At the HSE06 level, tetragonal AgInSn2 in P4/mmm, #123 (+4.5% shear, axes [100] and [001]) shows a lowest optical phonon at the zone centre (negative if imaginary) of 28.25 cm⁻¹.